{"compound": "bulk Sc2O3", "space_group": "Ia-3", "system": "etch reaction 1/2 Sc2O3(s) + 3 H(Me2amd)(g) → Sc(Me2amd)3(g) + 1.5 H2O(g) (Me2amd = N,N'-dimethylacetamidinate)", "method": "r²SCAN+rVV10", "overall reaction energy per atom removed [eV]": 2.23}
{"compound": "fluorinated monoclinic ZrO2(-111), with 18.0 F per nm²", "system": "reaction Zr* + 4 F* + 3 SiCl4(g) → Zr vacancy + ZrFCl3(g) + 3 SiFCl3(g) at a top Zr atom (originally bonded to 6 F; already out on the surface, 6.4 Å from its lattice site), in a rebuilt form of the surface, 1.33 nm² cell", "method": "ωB97M-V//r²SCAN+rVV10", "remark": "r2SCAN+rVV10 missed its lab check on which materials etch; the surface has many rebuilt forms, and lower ones may exist; the surface is metastable, as it has a lower form", "overall reaction energy per atom removed [eV]": 1.63}
{"compound": "bare (01-12) surface of α-Fe2O3", "system": "reaction Fe* + 3 HCOOH(g) → Fe vacancy holding 3 H + Fe(HCOO)3(g) at a top Fe atom (originally bonded to 5 O), 1.35 nm² cell", "method": "HSE06-D3(BJ)//r²SCAN+rVV10", "remark": "r2SCAN+rVV10 missed its lab check on which materials etch; the last uptake includes an O atom's return to its site", "overall reaction energy per atom removed [eV]": -0.88}
{"compound": "(100)-oriented MgO with a clean surface", "system": "reaction Mg* + 2 HCl(g) + 2 PEt3(g) → Mg vacancy holding 2 H + MgCl2(PEt3)2(g) at a top Mg atom (originally bonded to 5 O), 1.41 nm² cell", "method": "ωB97M-V//r²SCAN+rVV10", "remark": "not checked against measurements", "overall reaction energy per atom removed [eV]": -1.19}
{"compound": "LiF bulk", "space_group": "Fm-3m", "system": "etch reaction LiF(s) + H2O(g) → Li(OH)(g) + HF(g)", "method": "RPBE//r²SCAN+rVV10", "remark": "only r2SCAN+rVV10 has a lab check's verdict", "overall reaction energy per atom removed [eV]": 3.10}
{"compound": "CdF2 bulk", "space_group": "Fm-3m", "system": "etch reaction CdF2(s) + HI(g) → CdFI(g) + HF(g)", "method": "RPBE//r²SCAN+rVV10", "remark": "only r2SCAN+rVV10 has a lab check's verdict", "overall reaction energy per atom removed [eV]": 0.31}
{"compound": "PdCl2 bulk", "space_group": "Pnnm", "system": "etch reaction PdCl2(s) + HNMe2(g) → PdCl(NMe2)(g) + HCl(g)", "method": "HSE06-D3(BJ)//r²SCAN+rVV10", "remark": "only r2SCAN+rVV10 has a lab check's verdict; another spin state is close in energy", "overall reaction energy per atom removed [eV]": 3.05}
{"compound": "a-GaF3", "system": "reaction Ga* + 3 F* + 3 H(Me2amd)(g) → Ga vacancy + Ga(Me2amd)3(g) + 3 HF(g) (Me2amd = N,N'-dimethylacetamidinate) at a top Ga atom (originally bonded to 5 F), 1.39 nm² cell", "method": "rev-vdW-DF2//r²SCAN+rVV10", "remark": "r2SCAN+rVV10 missed its lab check on which materials etch; one site of one small amorphous model", "overall reaction energy per atom removed [eV]": 2.56}
{"compound": "CaF2(111)", "system": "reaction Ca* + 2 F* + 2 PMe3(g) → Ca vacancy + CaF2(PMe3)2(g) at a top Ca atom (originally bonded to 7 F), 1.52 nm² cell", "method": "RPBE//r²SCAN+rVV10", "remark": "not checked against measurements", "overall reaction energy per atom removed [eV]": 3.64}
{"compound": "β-ZrF4(100) with one added ZrF4 unit", "system": "reaction Zr* + 4 F* + PEt3(g) → ZrF4(PEt3)(g) at the added Zr atom (originally bonded to 6 F), 1.54 nm² cell", "method": "RPBE//r²SCAN+rVV10", "remark": "not checked against measurements", "overall reaction energy per atom removed [eV]": -0.71}
{"compound": "bulk TiO2", "space_group": "I41/amd", "system": "etch reaction TiO2(s) + 4 Htfac(g) → Ti(tfac)4(g) + 2 H2O(g) (tfac = trifluoroacetylacetonate)", "method": "HSE06-D3(BJ)//r²SCAN+rVV10", "remark": "only r2SCAN+rVV10 has a lab check's verdict", "overall reaction energy per atom removed [eV]": 0.93}
{"compound": "CoCl2(10-14) plus one CoCl2 unit", "system": "reaction Co* + 2 Cl* + THF(g) → CoCl2(THF)(g) at the added Co atom (originally bonded to 4 Cl), 1.49 nm² cell", "method": "r²SCAN+rVV10", "remark": "not checked against measurements", "overall reaction energy per atom removed [eV]": 0.36}
{"compound": "SnF4(001)", "system": "reaction Sn* + 4 F* + Zn(C2H5)2(g) → Sn vacancy + SnF3(C2H5)(g) + ZnF(C2H5)(g) at a top Sn atom (originally bonded to 6 F), 1.65 nm² cell", "method": "RPBE//r²SCAN+rVV10", "remark": "r2SCAN+rVV10 missed its lab check on which materials etch", "overall reaction energy per atom removed [eV]": 0.46}
{"compound": "FeF3 bulk", "space_group": "R-3c", "system": "etch reaction FeF3(s) + 3 HCl(g) → FeCl3(g) + 3 HF(g)", "method": "ωB97M-V//r²SCAN+rVV10", "remark": "only r2SCAN+rVV10 has a lab check's verdict", "overall reaction energy per atom removed [eV]": 2.12}
{"compound": "(100)-oriented CaO with a clean surface", "system": "reaction Ca* + 2 Hhfac(g) → Ca vacancy holding 2 H + Ca(hfac)2(g) at a top Ca atom (originally bonded to 5 O), 1.37 nm² cell", "method": "ωB97M-V//r²SCAN+rVV10", "remark": "r2SCAN+rVV10 missed its lab check on which materials etch", "overall reaction energy per atom removed [eV]": -1.03}
{"compound": "BaF2 bulk", "space_group": "Fm-3m", "system": "etch reaction BaF2(s) + 2 HCOOH(g) → Ba(HCOO)2(g) + 2 HF(g)", "method": "HSE06-D3(BJ)//r²SCAN+rVV10", "remark": "only r2SCAN+rVV10 has a lab check's verdict", "overall reaction energy per atom removed [eV]": 3.58}
{"compound": "MgF2(110)", "system": "reaction Mg* + 2 F* + NH3(g) → Mg vacancy + MgF(NH2)(g) + HF(g) at a top Mg atom (originally bonded to 5 F), 1.58 nm² cell", "method": "ωB97M-V//r²SCAN+rVV10", "remark": "r2SCAN+rVV10 missed its lab check on which materials etch", "overall reaction energy per atom removed [eV]": 7.22}
{"compound": "CrF3 bulk", "space_group": "R-3c", "system": "etch reaction CrF3(s) + H(Me2amd)(g) → CrF2(Me2amd)(g) + HF(g) (Me2amd = N,N'-dimethylacetamidinate)", "method": "ωB97M-V//r²SCAN+rVV10", "remark": "only r2SCAN+rVV10 has a lab check's verdict", "overall reaction energy per atom removed [eV]": 3.41}
{"compound": "bulk LaCl3", "space_group": "P63/m", "system": "etch reaction LaCl3(s) + 2 PF3(g) → LaCl3(PF3)2(g)", "method": "HSE06-D3(BJ)//r²SCAN+rVV10", "remark": "only r2SCAN+rVV10 has a lab check's verdict", "overall reaction energy per atom removed [eV]": 2.82}
{"compound": "Ni(111) with an adatom", "system": "reaction Ni* + Htfac(g) → Ni(tfac)(g) + 0.5 H2(g) (tfac = trifluoroacetylacetonate) at the added Ni atom (originally bonded to 3 Ni), 1.30 nm² cell", "method": "r²SCAN+rVV10", "remark": "not checked against measurements", "overall reaction energy per atom removed [eV]": 1.20}
{"compound": "ScF3 bulk", "space_group": "Pm-3m", "system": "etch reaction ScF3(s) + 3 CH3SH(g) → Sc(SCH3)3(g) + 3 HF(g)", "method": "r²SCAN+rVV10", "overall reaction energy per atom removed [eV]": 6.56}
{"compound": "Y2O3(111) (bixbyite, Ia-3, fluorinated surface, 3.1 F/nm²)", "system": "reaction Y* + 3 F* + 3 SiH4(g) → Y vacancy + YH3(g) + 3 SiH3F(g) at a top Y atom (originally bonded to 3 O and 3 F), 1.94 nm² cell", "method": "r²SCAN+rVV10", "remark": "this method missed its lab check on which materials etch", "overall reaction energy per atom removed [eV]": 12.73}
{"compound": "NiO bulk", "space_group": "Fm-3m", "system": "etch reaction NiO(s) + 2 Htfac(g) → Ni(tfac)2(g) + H2O(g) (tfac = trifluoroacetylacetonate)", "method": "ωB97M-V//r²SCAN+rVV10", "remark": "only r2SCAN+rVV10 has a lab check's verdict; another spin state is close in energy", "overall reaction energy per atom removed [eV]": 0.53}
{"compound": "ZnF2(110) plus one ZnF2 unit", "system": "reaction Zn* + 2 F* + H(Me2amd)(g) → ZnF(Me2amd)(g) + HF(g) (Me2amd = N,N'-dimethylacetamidinate) at the added Zn atom (originally bonded to 5 F), 1.65 nm² cell", "method": "HSE06-D3(BJ)//r²SCAN+rVV10", "remark": "r2SCAN+rVV10 missed its lab check on which materials etch", "overall reaction energy per atom removed [eV]": 1.97}
{"compound": "fluorinated rutile SnO2(110) slab with 9.3 surface F per nm²", "system": "reaction Sn* + 4 F* + 4 HBr(g) → Sn vacancy + SnBr4(g) + 4 HF(g) at a top Sn atom (originally bonded to 5 O and 1 F), 1.29 nm² cell", "method": "rev-vdW-DF2//r²SCAN+rVV10", "remark": "r2SCAN+rVV10 missed its lab check on which materials etch; sensitive to the slab's thickness", "overall reaction energy per atom removed [eV]": 2.51}
{"compound": "HfF4(100)", "system": "reaction Hf* + 4 F* + N2H4(g) → Hf vacancy + HfF4(N2H4)(g) at a top Hf atom (originally bonded to 6 F), 1.52 nm² cell", "method": "RPBE//r²SCAN+rVV10", "remark": "not checked against measurements", "overall reaction energy per atom removed [eV]": 0.13}
{"compound": "InF3(01-12)", "system": "reaction In* + 3 F* + H2O(g) → In vacancy + InF2(OH)(g) + HF(g) at a top In atom (originally bonded to 6 F), 1.17 nm² cell", "method": "HSE06-D3(BJ)//r²SCAN+rVV10", "remark": "r2SCAN+rVV10 missed its lab check on which materials etch", "overall reaction energy per atom removed [eV]": 5.08}
{"compound": "α-Al2O3(0001) slab with a fluorinated surface holding 10.2 F per nm²", "system": "reaction Al* + 3 F* + 3 H(Me2amd)(g) → Al vacancy + Al(Me2amd)3(g) + 3 HF(g) (Me2amd = N,N'-dimethylacetamidinate) at a top Al atom (originally bonded to 3 F and 3 O), in a rebuilt form of the surface, 1.37 nm² cell", "method": "ωB97M-V//r²SCAN+rVV10", "remark": "r2SCAN+rVV10 missed its lab check on which materials etch; the surface has many rebuilt forms, and lower ones may exist", "overall reaction energy per atom removed [eV]": 5.60}
{"compound": "MnCl2 bulk", "space_group": "R-3m", "system": "etch reaction MnCl2(s) + N2H4(g) → MnCl2(N2H4)(g)", "method": "ωB97M-V//r²SCAN+rVV10", "remark": "only r2SCAN+rVV10 has a lab check's verdict", "overall reaction energy per atom removed [eV]": 1.30}
{"compound": "bulk Fe", "space_group": "Im-3m", "system": "etch reaction Fe(s) + 2 HCl(g) + 2 PMe3(g) → FeCl2(PMe3)2(g) + H2(g)", "method": "rev-vdW-DF2//r²SCAN+rVV10", "remark": "only r2SCAN+rVV10 has a lab check's verdict", "overall reaction energy per atom removed [eV]": -1.59}
{"compound": "α-AlF3(11-20)", "system": "reaction Al* + 3 F* + 2 SiBr4(g) → Al vacancy + AlFBr2(g) + 2 SiFBr3(g) at a top Al atom (originally bonded to 5 F), 1.39 nm² cell", "method": "rev-vdW-DF2//r²SCAN+rVV10", "remark": "r2SCAN+rVV10 missed its lab check on which materials etch", "overall reaction energy per atom removed [eV]": 3.05}
{"compound": "(111) surface of β-PbF2", "system": "reaction Pb* + 2 F* + HCOOH(g) → Pb vacancy + PbF(HCOO)(g) + HF(g) at a top Pb atom (originally bonded to 7 F), 1.35 nm² cell", "method": "RPBE//r²SCAN+rVV10", "remark": "r2SCAN+rVV10 missed its lab check on which materials etch; may include a rearrangement of the surface; the vacancy's form may be peculiar to r2SCAN+rVV10", "overall reaction energy per atom removed [eV]": 2.83}